1. distorted form of the adsorbate-free c-TaN(100) surface, surface Ta atom (bonded to 5 N, and to F of the adsorbate; 0.5 Å below the adsorbate-free surface's top heavy atom; one of 2 alike) beside reacted XeF2 (split into Xe (on Ta) and 2 × F (on Ta)), coverage 0.65 per nm²: RPBE ΔSCF on r²SCAN+rVV10 geometries (remark: its lab check passed, but had no case like this; the thin slab distorts; the surface is metastable, as it has a lower form; the slab is probably too thin, so it may be 0.4 eV off; its calibration, in a metal, may not carry over; other products may be lower) tantalum 4f7/2 electron binding energy below the Fermi level after calibration against a single experimental peak 24.14 eV